{"formula": "Ru(0001) (clean)", "case": "band of the bend of CH bonded to two C and Co (mixed with the C-C stretch of CH bonded to two C and Co; the 4th highest in wavenumber of 6 such; 2 modes per cell) at the reacting site after the step CoCp(CO)2 → Co(C5H5)(CO)* + CO*, 1.0 nm² per periodic cell", "xc": "DFT (PBEsol)", "remark": "such values missed their lab check in r2SCAN+rVV10; the product may have lower forms", "harmonic freq. (intensity-weighted avg.) [cm-1]": 985}
{"formula": "H/Si(110) (H-capped everywhere but the reacting site)", "case": "gain peak (mostly the Si-H stretch of SiH3 bonded to Si; the lower in wavenumber of 2 such) in the infrared difference spectrum (after less before, reacting groups only, field normal to the surface, 20 cm-1 line width) of the step SiH3CH3(g) → SiH3* + CH3* (at two bonded surface atoms (bare Si and bare Si)), 1.3 nm² per periodic cell", "xc": "r2SCAN+rVV10", "remark": "the product may have lower forms", "band position (harmonic approximation) [cm-1]": 2186}
{"formula": "aminated monoclinic HfO2(001) with 3.8 bridging NH2 and 3.8 bridging OH per square nanometre", "case": "band of the bend of OH bonded to two Hf (the 2nd highest in wavenumber of 3 such; one mode per cell) at the reacting site after the step N-H* + MoO2Cl2 → N-MoO2Cl* + HCl, 1.1 nm² per periodic cell", "xc": "DFT (PBEsol)", "remark": "such values missed their lab check in r2SCAN+rVV10; the product may have lower forms", "band position (harmonic approximation) [cm-1]": 1219}
{"formula": "a-SiO2 (4.1 OH/nm²)", "case": "band of the N-C stretch of CH3 bonded to N (mixed with the C-C stretch of CH3 bonded to C; one mode per cell) at the reacting site after the step (O)2Hf(NEtMe)2* + H2O → (O)2Hf(NEtMe)(OH)* + HNEtMe (earlier: Hf(NEtMe)4 binds at O-H and loses NEtMe as HNEtMe, then the grafted group loses NEtMe as HNEtMe to another O-H), 1.5 nm² per periodic cell", "xc": "DFT (PBEsol)", "remark": "such values missed their lab check in r2SCAN+rVV10; one small patch, and a learned potential made the glass; the product may have lower forms", "band position (harmonic approximation) [cm-1]": 989}
{"formula": "α-GaN", "case": "S_N–Mn_Ga pair, charge 0, Cs symmetry, local vibrational mode: the 2nd highest of 3, in a phonon gap", "xc": "RPBE at r2SCAN's lattice", "remark": "its lab check passed, but had no case like this", "harmonic wavenumber ν̃ [cm-1]": 403}
{"formula": "a-InGaZnO4 (6.9 OH/nm²)", "case": "band of the rock of CH3 bonded to Al (2 modes per cell) at the reacting site before the step O-AlMe(OiPr)* + H2O → O-Al(OH)(OiPr)* + CH4 (earlier: AlMe2(OiPr) monomer binds at O-H and loses Me as CH4), 1.2 nm² per periodic cell", "xc": "r2SCAN+rVV10", "remark": "such values missed their lab check in r2SCAN+rVV10; one small patch, and a learned potential made the glass", "harmonic freq. (intensity-weighted avg.) [cm-1]": 672, "harmonic frequency of the deuterated isotopologue (D replacing H) [cm-1]": 548}
{"formula": "β-Si3N4(0001) with 6.0 NH2/nm² and 6.0 NH/nm²", "case": "band of the Ru-N stretch of NH bonded to Ru and Si (mixed with the skeletal bend at Si bonded to four N; one mode per cell) at the reacting site after the step N-H* + Ru(EtCp)(dmpd) → N-Ru(EtCp)* + Hdmpd (dmpd = 2,4-dimethylpentadienyl), 1.5 nm² per periodic cell", "xc": "r2SCAN+rVV10", "remark": "such values missed their lab check in r2SCAN+rVV10; the product may have lower forms; less sure, as it couples to atoms that were held", "band position (harmonic approximation) [cm-1]": 671}